Calculated properties

Ti2PdAu6 (space group C2/m) was studied in r²SCAN, where its states at Fermi level with spin-orbit coupling equals 0.55 per eV per atom.